DFT results

crystal	symmetry	case	functional	remark	formation energy [eV]
InSbTe3	-	neutral missing Te atom (next to 3 In and 3 Sb) in a sheet, 20-atom cell, from the pure elements	PBEsol	-	1.50
KNa2AuO2	Pnnm	neutral missing K atom, 24-atom cell, from the pure elements	PW91	-	2.82
Sn2SiGe3	P3m1	neutral antisite Si on the Sn sublattice (site 1 of 4), 36-atom cell, from the pure elements	r2SCAN	doubtful: it includes the strain energy of another functional's geometry	-0.13
Zr3NbC4	R-3m	neutral missing C atom (next to 3 Nb and 3 Zr), 32-atom cell, from the pure elements	PBEsol	-	1.01
ZrMoN2	P-6	neutral missing Zr atom (3-fold site), 36-atom cell, from the pure elements	PBE	-	4.22
AlB2-type TiB2	P6/mmm	neutral O interstitial, 24-atom cell, B-rich	PBEsol	-	2.52
HfN	P63/mmc	neutral native N interstitial, 36-atom cell, N-rich	SCAN	doubtful: it includes the strain energy of another functional's geometry	3.14
InGaAsSb	R3m	neutral Ga vacancy, 28-atom cell, from the pure elements	PBE	-	2.42
WNbSe2Te2	P3m1	neutral W-on-Nb antisite, 24-atom cell, from the pure elements	optB88-vdW	doubtful: it includes the strain energy of another functional's geometry	0.90
vacancy-ordered double perovskite Rb2PtBr6	-	neutral native Br interstitial, 36-atom cell, from the pure elements	PBE	-	1.07
RbAsF6	R-3	neutral missing F atom, 24-atom cell, from the pure elements	r2SCAN+D4	-	4.33
GeSi2N4	Cc	neutral H at an interstitial site, 28-atom cell, from the pure elements	PBEsol	-	2.32